Within DFT-PBEsol, ScNbO4 (space group Pnc2) (remark: without LO-TO splitting) is found to have a top optical phonon of 829 cm⁻¹.